crystal; symmetry; system; functional; density of states within about 0.2 eV of the Fermi energy [states/eV per atom]
La₂Rh₂Pd; #71; -; hybrid DFT (HSE06); 0.310
Au3Cu2; I4/mmm; -; DFT (r2SCAN); 0.287
MgAu5Cu4; P4/mmm; -; DFT (r2SCAN); 0.293
RuIrPd; P3m1; (11-20) surface, 6.8 Å film; DFT (r2SCAN); 1.270